DFT results

Crystal, Space group, Functional, Mean atomic volume [A^3/atom]
Br4CaGa2, C2/m, r2SCAN+rVV10, 29.4